DFT results

4-atom Ta cluster on the bare MgO(100) surface, not reacted with the substrate | HSE06+D3(BJ)//r2SCAN+rVV10 (remark: the same calculation in r2SCAN+rVV10 missed its lab check) | energy of the heaped or upright form less the flat-lying form: 0.88 eV